Computed values

Compound	System	Method	Maximum bond angle θ(Cl-Si-N) [°]
gaseous SiCl3(NEt2)⁻	doublet, anion of: trichloro(diethylamino)silane	ωB97X-D3(BJ)	105
gaseous SiCl3(NEt2)	name: trichloro(diethylamino)silane	ωB97X-D3(BJ)	114